crystal; space group; method; remark; mean atomic volume [Å³ per atom]
CsLiSe; P21/m; PBEsol; doubtful: it relaxed to a cell whose proportions differ from the given one's by over 8%; 37.4